First-principles data

When an O atom (neighbours Zn at 2.03 Å (which has 4 O), In at 2.12 Å (6 O), In at 2.26 Å (6 O), In at 2.42 Å (5 O); 3.22 Å from the defect) at interstitial H (charge -1; as H on metal; nearest metals In at 1.8 Å, Zn at 1.9 Å, Zn at 2.1 Å, Zn at 2.3 Å and In at 3.2 Å) in amorphous InGaZnO4 (cooled at 3 K/ps) is calculated with LAK on r²SCAN geometries (remark: such values missed their lab check; a learned potential made the glass; usually not the lowest form at this charge; includes a lasting rearrangement of the glass), the ¹⁷O quadrupole coupling constant (C_Q) is 2.84 MHz and the ηQ is 0.30.